[r²SCAN] zinc-blende CdTe (space group F-43m), Ag on Cd's site, charge -1 (remark: such values missed their lab check, which had only other elements): average change in tellurium 3d binding energy from its perfect-crystal value for 4 atoms 2.8 Å from the defect center (initial-state approximation) = -0.49 eV, average change in cadmium 3d binding energy from its perfect-crystal value for 11 atoms 4.6 Å from the defect center (initial-state approximation) = -0.31 eV